Computed values

Formula & Space group & Method & Remark & Formation energy from the elements [eV/atom] \\
\hline
SrNiSi2 & R-3m & HSE06 & - & -0.56 \\
thortveitite-type In2Ge2O7 & C2/m & r²SCAN & - & -1.84 \\
NaBiS2 & No. 160 & PBEsol & - & -0.74 \\
MgHfGa2 & No. 123 & HSE06 & - & -0.37 \\
In4Al2NAs5 & No. 6 & HSE06 & - & -0.28 \\
Tl2ZnF4 & I4/mmm & PBEsol & - & -1.97 \\
CsGeH3 & No. 160 & LDA & - & -0.35 \\
BaAu4ZnIn & No. 119 & GAM & - & -0.26 \\
Al5P3Se3 & No. 25 & MACE-MPA-0 (machine-learned potential) & - & -0.72 \\
Sc2C & No. 166 & MS-B86bl & - & -0.52 \\
MgNi2O3 & No. 12 & HSE06 & - & -1.94 \\
In2AuSn2 & No. 156 & r²SCAN & - & -0.05 \\
Mg4CoPt3Sb4 & P-43m & HSE06 & - & -0.64 \\
In2Bi2S5 & P-3m1 & vdW-DF-C09 & - & -0.59 \\
ZrAuGa & F-43m & PBEsol & - & -0.59 \\
Al7GaP3As4Sb & No. 6 & LAK & doubtful: it includes the strain energy of another functional's geometry & -0.55 \\